α-cristobalite SiO2(101) surface with 4.9 OCH3 groups per nm², surface Si atom (bonded to 4 O; 2.8 Å below the surface's top heavy atom; one of 4 alike) by r2SCAN ΔSCF on r2SCAN+rVV10 geometries (remark: its lab check passed, but had no case like this) → EB(Si 2p3/2) (E_vac = 0, calibrated to one experimental line) 107.46 eV, silicon 2p3/2 core-electron binding energy shift (ΔCEBE) from the same level in the substrate -0.15 eV, initial-state contribution to the Si 2p3/2 core-level shift relative to the substrate peak -0.15 eV, final-state component of the Si 2p3/2 CLS (referenced to the substrate line) 0.00 eV
pristine CoSi2(111) terminated by a complete Si–Co–Si triple layer, surface Si atom (bonded to 3 Co, and to N of the adsorbate; 0.2 Å above the adsorbate-free surface's top heavy atom) beside intact adsorbed SiMe3(NMe2), coverage 0.91 per nm² by RPBE ΔSCF on r2SCAN+rVV10 geometries (remark: its lab check passed, but had no case like this) → Si 2p3/2 binding energy (referenced to the Fermi level, calibrated to one measured line) 99.40 eV, silicon 2p3/2 core-electron binding energy shift (ΔCEBE) from the same level in the substrate -0.10 eV
bare Si(100) p(2×2) surface with tilted dimers, surface Si atom (bonded to 3 Si, and to F of the adsorbate; 0.4 Å below the adsorbate-free surface's top heavy atom) beside intact adsorbed TaF5, coverage 0.85 per nm² by HSE06 ΔSCF on r2SCAN+rVV10 geometries (remark: its lab check passed, but had no case like this; partly dissociated, with a bond stretched by over 18%) → Si 2p3/2 XPS peak position on a binding-energy scale zeroed at the adsorbate-free surface's vacuum level and calibrated with one measured line 105.42 eV, silicon 2p3/2 core-electron binding energy shift (ΔCEBE) from the same level in the substrate 1.13 eV
p(2×1)-O/Mo(110) (0.5 ML, threefold hollow), Si atom (bonded to 3 C and Cl) of intact adsorbed SiMe3Cl, coverage 0.89 per nm² by r2SCAN ΔSCF on r2SCAN+rVV10 geometries (remark: its lab check passed, but had no case like this; at best metastable, as a reacted form is lower) → Si 2p3/2 binding energy (referenced to the Fermi level, calibrated to one measured line) 101.42 eV
clean β-Si3N4(0001) surface, surface Si atom (bonded to 3 N, and to Cl of the adsorbate; 0.2 Å below the adsorbate-free surface's top heavy atom) beside the adsorbed product of the step HfCl3* → HfCl2* + Cl* (earlier: HfCl4 dissociates at its bond to Cl), coverage 0.67 per nm² by r2SCAN ΔSCF on r2SCAN+rVV10 geometries (remark: its lab check passed, but had no case like this; the surface is metastable, as it has a lower form; the product may have lower forms) → Si 2p3/2 XPS peak position on a binding-energy scale zeroed at the adsorbate-free surface's vacuum level and calibrated with one measured line 106.23 eV, silicon 2p3/2 core-electron binding energy shift (ΔCEBE) from the same level in the substrate -0.58 eV, initial-state contribution to the Si 2p3/2 core-level shift relative to the substrate peak -0.63 eV, final-state component of the Si 2p3/2 CLS (referenced to the substrate line) 0.05 eV
amorphous HfO2 with 6.7 OH per nm², Si atom (in C3H7Cl2Si; bonded to C and 2 Cl, and to O of the surface) of reacted Si(nPr)Cl3 (split into C3H7Cl2Si (on O) and Cl (on Hf)), coverage 0.84 per nm² by HSE06 ΔSCF on r2SCAN+rVV10 geometries (remark: its lab check passed, but had no case like this; one small patch, and a learned potential made the glass; other products may be lower) → Si 2p3/2 XPS peak position on a binding-energy scale zeroed at the adsorbate-free surface's vacuum level and calibrated with one measured line 107.13 eV
pristine NiSi(010) in the Pnma setting with b as the smallest lattice parameter, surface Si atom (bonded to 4 Ni, and to B of the adsorbate; 0.1 Å above the adsorbate-free surface's top heavy atom) beside reacted BCl3 (split into BCl2 (on Ni and Si) and Cl (on Si)), coverage 0.89 per nm² by PBEsol ΔSCF on r2SCAN+rVV10 geometries (remark: its lab check passed, but had no case like this; the thin slab distorts; the surface is metastable, as it has a lower form; other products may be lower) → Si 2p3/2 binding energy (referenced to the Fermi level, calibrated to one measured line) 99.05 eV, silicon 2p3/2 core-electron binding energy shift (ΔCEBE) from the same level in the substrate -0.71 eV
bare (111)-oriented rhodium surface, Si atom (bonded to 4 Cl) of intact adsorbed SiCl4, coverage 1.01 per nm² by PBEsol ΔSCF on r2SCAN+rVV10 geometries (remark: its lab check passed, but had no case like this; at best metastable, as a reacted form is lower) → Si 2p3/2 binding energy (referenced to the Fermi level, calibrated to one measured line) 103.12 eV
bare TiSi2 (001) substrate (C54 phase), surface Si atom (bonded to 3 Si and 4 Ti, and to C of the adsorbate; 0.1 Å above the adsorbate-free surface's top heavy atom; one of 2 alike) beside intact adsorbed thiophene, coverage 0.64 per nm² by r2SCAN ΔSCF on r2SCAN+rVV10 geometries (remark: its lab check passed, but had no case like this; the thin slab distorts; the surface is metastable, as it has a lower form) → Si 2p3/2 binding energy (referenced to the Fermi level, calibrated to one measured line) 99.27 eV, silicon 2p3/2 core-electron binding energy shift (ΔCEBE) from the same level in the substrate 0.30 eV, initial-state contribution to the Si 2p3/2 core-level shift relative to the substrate peak 0.25 eV, final-state component of the Si 2p3/2 CLS (referenced to the substrate line) 0.05 eV
gaseous tetramethoxysilane (Si(OMe)4), Si atom (bonded to 4 O), isolated molecule by HSE06 ΔSCF on r2SCAN+rVV10 geometries → EB(Si 2p3/2) (E_vac = 0, calibrated to one experimental line) 107.79 eV, Si 2p3/2 core-level shift with respect to Si bound to 4 H atoms in gaseous SiH4 0.69 eV
Si0.5Ge0.5(100)-(2×1), with one H on each dimer atom, surface Si atom (bonded to 2 Si and Ge, and to O of the adsorbate; 1.3 Å below the adsorbate-free surface's top heavy atom) beside reacted RuO4 (split into O3Ru (on Ge and Si) and O (on Si)), coverage 0.82 per nm² by HSE06 ΔSCF on r2SCAN+rVV10 geometries (remark: its lab check passed, but had no case like this; one random arrangement of the alloy; other products may be lower) → Si 2p3/2 XPS peak position on a binding-energy scale zeroed at the adsorbate-free surface's vacuum level and calibrated with one measured line 104.81 eV, silicon 2p3/2 core-electron binding energy shift (ΔCEBE) from the same level in the substrate 0.81 eV
gaseous tetrakis(isocyanato)silane (Si(NCO)4), Si atom (bonded to 4 N), isolated molecule by HSE06 ΔSCF on r2SCAN+rVV10 geometries → EB(Si 2p3/2) (E_vac = 0, calibrated to one experimental line) 109.89 eV, Si 2p3/2 core-level shift with respect to Si bound to 4 H atoms in gaseous SiH4 2.79 eV
gaseous diethoxy(methyl)silane (SiHMe(OEt)2), Si atom (bonded to H, 2 O and C), isolated molecule by PBEsol ΔSCF on r2SCAN+rVV10 geometries → EB(Si 2p3/2) (E_vac = 0, calibrated to one experimental line) 106.90 eV, Si 2p3/2 core-level shift with respect to Si bound to 4 H atoms in gaseous SiH4 -0.20 eV
pristine RuAl (110) facet, Si atom (bonded to 4 O, and to Ru of the surface) of intact adsorbed Si(OEt)4, coverage 1.00 per nm² by r2SCAN ΔSCF on r2SCAN+rVV10 geometries (remark: its lab check passed, but had no case like this; at best metastable, as a reacted form is lower) → Si 2p3/2 binding energy (referenced to the Fermi level, calibrated to one measured line) 101.27 eV
hydroxylated β-Ga2O3(010) (5.8 terminal OH/nm², 5.8 bridging OH/nm²), Si atom (in C3H9Si; bonded to 3 C, and to O of the surface) of the adsorbed product of the step O-H* + SiMe3(NMe2) → O-SiMe3* + HNMe2, coverage 0.73 per nm² by r2SCAN ΔSCF on r2SCAN+rVV10 geometries (remark: its lab check passed, but had no case like this; the product may have lower forms) → Si 2p3/2 XPS peak position on a binding-energy scale zeroed at the adsorbate-free surface's vacuum level and calibrated with one measured line 105.43 eV
Ir(111), with a quarter layer of O in fcc hollows (2×2), Si atom (bonded to 4 C) of intact adsorbed SiMe4, coverage 0.98 per nm² by RPBE ΔSCF on r2SCAN+rVV10 geometries (remark: its lab check passed, but had no case like this) → Si 2p3/2 binding energy (referenced to the Fermi level, calibrated to one measured line) 99.72 eV